DFT results

compound, symmetry, functional, result
Rb₂HfSb₂O₆, C2/m, r2SCAN+rVV10, average Bader volume per Rb atom 23.4 Å3; average Bader volume per Hf atom 10.1 Å3; average Bader volume per Sb atom 28.0 Å3; average Bader volume per O atom 16.1 Å3
C₃H₄N₂OS, P2₁/c, DFT-HSE06, calculated electronic band gap 4.85 eV
ScMoO₄F, C2/m, DFT-r2SCAN, B 19.8 GPa
C₂₈H₁₆Cu₂FeN₁₂, P1̄, r2SCAN+rVV10 shifted to the HSE06 gap, "refractive index at 589 nm in a direction 24° from the b axis 1.76; n (λ = 589 nm, E at 10° to a) 2.00; n(589 nm) at 37° from c 2.17"
Zn2(O2)F4, C2/m, r2SCAN+rVV10, bulk modulus 34 GPa
VPd₃Cu₂, P4/mmm, DFT-r2SCAN, average Bader volume per V atom 10.5 Å3; average Bader volume per Pd atom 16.4 Å3; average Bader volume per Cu atom 11.2 Å3
Ni₂Ta₉Se₆, P6̄2m, DFT-r2SCAN, DOS(E_F) 0.38 per eV per atom
CaY₂Mg, P4mm, DFT-r2SCAN, Ca 3d partial density of states at the Fermi level per eV per Ca atom 0.67; Y 4d partial density of states at the Fermi level per eV per Y atom 0.87
V₂Pd₉Pt, P4/mmm, DFT-r2SCAN, electronic density of states N(E_F) with SO coupling 0.91 per eV per atom
Rb3MoF8, Cmc21, r2SCAN+U, hole effective mass along the b axis 29 m0
Lu₃SCl₇, P3m1, r2SCAN+rVV10 shifted to the HSE06 gap, n(E ⊥ c) at 589 nm 1.91; n_c(589 nm) 1.84
Y₆GaAs₂Se₃, C2/m, DFT-r2SCAN, reflection dip wavelength λ_dip 560 nm; reflectivity at the bottom of the spectral dip 26 %